Computed values

DFT-r2SCAN run on imiterite (HgAg2S2) (#14), no spin finished: B0 = 61 GPa
r2SCAN+rVV10 run on RhCoBa2N2 (#164) finished: B0 = 64 GPa
r2SCAN+rVV10 run on Hg2GeTe4 (#82) finished: B0 = 33 GPa
DFT-r2SCAN run on Pt3V (#221) finished: B0 = 251 GPa
DFT-r2SCAN run on Gd4N2S3 (#12) finished: B0 = 79 GPa
DFT-r2SCAN run on LaBC5 (C2221) finished: B0 = 172 GPa
r2SCAN+rVV10 run on Sc2OTe2 (#139) finished: B0 = 35 GPa
DFT-r2SCAN run on AuBaSi (#194) finished: B0 = 61 GPa
DFT-PBE run on LuGdN2 (#166) finished: B0 = 158 GPa
r2SCAN+U run on CrGdO4 (#141) finished: B0 = 133 GPa
DFT-r2SCAN run on Ta4W3Ge (I4/mcm) finished: B0 = 239 GPa
DFT-PBE run on La3B12O2 (#139) finished: B0 = 108 GPa